Calculated properties

When CB electrons in LuOBr in No. 129 is calculated with r²SCAN with spin–orbit coupling, the absolute Seebeck coefficient S(T = 300 K) at doping level N = 1e+18 cm⁻³ is -430 μV/K, the absolute Seebeck coefficient S(T = 300 K) at doping level N = 1e+19 cm⁻³ is -237 μV/K, the absolute Seebeck coefficient S(T = 300 K) at doping level N = 1e+20 cm⁻³ is -79 μV/K and the absolute Seebeck coefficient S(T = 300 K) at doping level N = 1e+21 cm⁻³ is -45 μV/K.
When holes in the valence band of α-Bi₂Mo₃O₁₂ is calculated with hybrid DFT (HSE06), the absolute Seebeck coefficient S(T = 300 K) at doping level N = 1e+18 cm⁻³ is 604 μV/K, the absolute Seebeck coefficient S(T = 300 K) at doping level N = 1e+19 cm⁻³ is 406 μV/K, the absolute Seebeck coefficient S(T = 300 K) at doping level N = 1e+20 cm⁻³ is 214 μV/K and the absolute Seebeck coefficient S(T = 300 K) at doping level N = 1e+21 cm⁻³ is 62 μV/K.
We ran r²SCAN with spin–orbit coupling on electrons in BaGaGeH in P3m1 (remark: The undoped crystal's own electrons and holes change the coefficient by 10 μV/K or more up to 10¹⁸ per cm³ at 900 K, and the second set's often at heavier doping and lower temperature too. Those values hang on the gap, and on giving electrons and holes the same relaxation time. r2SCAN usually makes a gap too narrow. HSE06 gives these bands a gap of 0.81 eV) and found that its absolute Seebeck coefficient S(T = 300 K) at doping level N = 1e+18 cm⁻³ is -175 μV/K, its absolute Seebeck coefficient S(T = 300 K) at doping level N = 1e+19 cm⁻³ is -92 μV/K and its absolute Seebeck coefficient S(T = 300 K) at doping level N = 1e+20 cm⁻³ is -98 μV/K.
We ran HSE06 with spin–orbit coupling on CB electrons in ScNb₃(PO₄)₆ in No. 146 (remark: The electrons are so heavy that they may hop rather than move in bands, which the calculation assumes) and found that its absolute Seebeck coefficient S(T = 300 K) at doping level N = 1e+18 cm⁻³ is -730 μV/K, its absolute Seebeck coefficient S(T = 300 K) at doping level N = 1e+19 cm⁻³ is -531 μV/K, its absolute Seebeck coefficient S(T = 300 K) at doping level N = 1e+20 cm⁻³ is -332 μV/K and its absolute Seebeck coefficient S(T = 300 K) at doping level N = 1e+21 cm⁻³ is -131 μV/K.
When electrons in Ca2TiSnSi2O10 in P-1 is calculated with HSE06 with spin–orbit coupling, the absolute Seebeck coefficient S(T = 300 K) at doping level N = 1e+18 cm⁻³ is -752 μV/K, the absolute Seebeck coefficient S(T = 300 K) at doping level N = 1e+19 cm⁻³ is -554 μV/K, the absolute Seebeck coefficient S(T = 300 K) at doping level N = 1e+20 cm⁻³ is -355 μV/K and the absolute Seebeck coefficient S(T = 300 K) at doping level N = 1e+21 cm⁻³ is -149 μV/K.
When CB electrons in YB₂C₂ in No. 127 is calculated with r²SCAN with spin–orbit coupling (remark: The undoped crystal's own electrons and holes change the coefficient by 10 μV/K or more up to 10²⁰ per cm³ at 300 K, up to 10²¹ at 600 K and up to 10²¹ at 900 K, and the second set's often at heavier doping and lower temperature too. Those values hang on the overlap, and on giving electrons and holes the same relaxation time. r2SCAN can close a real gap. HSE06 gives these bands no gap), the absolute Seebeck coefficient S(T = 300 K) at doping level N = 1e+18 cm⁻³ is -5 μV/K, the absolute Seebeck coefficient S(T = 300 K) at doping level N = 1e+19 cm⁻³ is -5 μV/K, the absolute Seebeck coefficient S(T = 300 K) at doping level N = 1e+20 cm⁻³ is -5 μV/K and the absolute Seebeck coefficient S(T = 300 K) at doping level N = 1e+21 cm⁻³ is -4 μV/K.
When CB electrons in ZnIn₂Te₄ in No. 82 is calculated with r²SCAN with spin–orbit coupling, the absolute Seebeck coefficient S(T = 300 K) at doping level N = 1e+18 cm⁻³ is -280 μV/K, the absolute Seebeck coefficient S(T = 300 K) at doping level N = 1e+19 cm⁻³ is -154 μV/K, the absolute Seebeck coefficient S(T = 300 K) at doping level N = 1e+20 cm⁻³ is -94 μV/K and the absolute Seebeck coefficient S(T = 300 K) at doping level N = 1e+21 cm⁻³ is -43 μV/K.
When holes in the valence band of Ba₆TeSe₃S₂ in No. 12 is calculated with HSE06 with spin–orbit coupling, the absolute Seebeck coefficient S(T = 300 K) at doping level N = 1e+18 cm⁻³ is 464 μV/K, the absolute Seebeck coefficient S(T = 300 K) at doping level N = 1e+19 cm⁻³ is 270 μV/K, the absolute Seebeck coefficient S(T = 300 K) at doping level N = 1e+20 cm⁻³ is 97 μV/K and the absolute Seebeck coefficient S(T = 300 K) at doping level N = 1e+21 cm⁻³ is 31 μV/K.
We ran HSE06 with spin–orbit coupling on holes in the valence band of triclinic Ca₅(AsO₄)₃F apatite (remark: The holes are so heavy that they may hop rather than move in bands, which the calculation assumes) and found that its absolute Seebeck coefficient S(T = 300 K) at doping level N = 1e+18 cm⁻³ is 759 μV/K, its absolute Seebeck coefficient S(T = 300 K) at doping level N = 1e+19 cm⁻³ is 561 μV/K, its absolute Seebeck coefficient S(T = 300 K) at doping level N = 1e+20 cm⁻³ is 364 μV/K and its absolute Seebeck coefficient S(T = 300 K) at doping level N = 1e+21 cm⁻³ is 179 μV/K.
We ran r²SCAN with spin–orbit coupling on holes in AgCuIn2Te4 in I-42m (remark: The undoped crystal's own electrons and holes change the coefficient by 10 μV/K or more up to 10¹⁸ per cm³ at 300 K, up to 10¹⁹ at 600 K and up to 10²⁰ at 900 K, and the second set's often at heavier doping and lower temperature too. Those values, of which some even have their sign reversed, hang on the gap, and on giving electrons and holes the same relaxation time. r2SCAN usually makes a gap too narrow. HSE06 gives these bands a gap of 0.52 eV) and found that its absolute Seebeck coefficient S(T = 300 K) at doping level N = 1e+18 cm⁻³ is 200 μV/K, its absolute Seebeck coefficient S(T = 300 K) at doping level N = 1e+19 cm⁻³ is 240 μV/K, its absolute Seebeck coefficient S(T = 300 K) at doping level N = 1e+20 cm⁻³ is 95 μV/K and its absolute Seebeck coefficient S(T = 300 K) at doping level N = 1e+21 cm⁻³ is 31 μV/K.
We ran r²SCAN with spin–orbit coupling on CB electrons in YZnPO in No. 166 and found that its absolute Seebeck coefficient S(T = 300 K) at doping level N = 1e+18 cm⁻³ is -621 μV/K, its absolute Seebeck coefficient S(T = 300 K) at doping level N = 1e+19 cm⁻³ is -424 μV/K, its absolute Seebeck coefficient S(T = 300 K) at doping level N = 1e+20 cm⁻³ is -230 μV/K and its absolute Seebeck coefficient S(T = 300 K) at doping level N = 1e+21 cm⁻³ is -73 μV/K.
When holes in the valence band of SnSO₄ in No. 2 is calculated with r²SCAN with spin–orbit coupling, the absolute Seebeck coefficient S(T = 300 K) at doping level N = 1e+18 cm⁻³ is 521 μV/K, the absolute Seebeck coefficient S(T = 300 K) at doping level N = 1e+19 cm⁻³ is 324 μV/K, the absolute Seebeck coefficient S(T = 300 K) at doping level N = 1e+20 cm⁻³ is 143 μV/K and the absolute Seebeck coefficient S(T = 300 K) at doping level N = 1e+21 cm⁻³ is 36 μV/K.
When CB electrons in Cu₂HfSe₃ in No. 12 is calculated with HSE06 with spin–orbit coupling, the absolute Seebeck coefficient S(T = 300 K) at doping level N = 1e+18 cm⁻³ is -491 μV/K, the absolute Seebeck coefficient S(T = 300 K) at doping level N = 1e+19 cm⁻³ is -295 μV/K, the absolute Seebeck coefficient S(T = 300 K) at doping level N = 1e+20 cm⁻³ is -124 μV/K and the absolute Seebeck coefficient S(T = 300 K) at doping level N = 1e+21 cm⁻³ is -18 μV/K.
When CB electrons in cubic LaAlO₃ is calculated with r²SCAN with spin–orbit coupling, the absolute Seebeck coefficient S(T = 300 K) at doping level N = 1e+18 cm⁻³ is -480 μV/K, the absolute Seebeck coefficient S(T = 300 K) at doping level N = 1e+19 cm⁻³ is -285 μV/K, the absolute Seebeck coefficient S(T = 300 K) at doping level N = 1e+20 cm⁻³ is -114 μV/K and the absolute Seebeck coefficient S(T = 300 K) at doping level N = 1e+21 cm⁻³ is -29 μV/K.
We ran r²SCAN with spin–orbit coupling on electrons in orthorhombic CaCl2 in Pnnm and found that its absolute Seebeck coefficient S(T = 300 K) at doping level N = 1e+18 cm⁻³ is -490 μV/K, its absolute Seebeck coefficient S(T = 300 K) at doping level N = 1e+19 cm⁻³ is -295 μV/K, its absolute Seebeck coefficient S(T = 300 K) at doping level N = 1e+20 cm⁻³ is -124 μV/K and its absolute Seebeck coefficient S(T = 300 K) at doping level N = 1e+21 cm⁻³ is -67 μV/K.
We ran HSE06 with spin–orbit coupling on holes in the valence band of Ca₂Bi₂O₂Se₃ in No. 12 and found that its absolute Seebeck coefficient S(T = 300 K) at doping level N = 1e+18 cm⁻³ is 375 μV/K, its absolute Seebeck coefficient S(T = 300 K) at doping level N = 1e+19 cm⁻³ is 189 μV/K, its absolute Seebeck coefficient S(T = 300 K) at doping level N = 1e+20 cm⁻³ is 77 μV/K and its absolute Seebeck coefficient S(T = 300 K) at doping level N = 1e+21 cm⁻³ is 28 μV/K.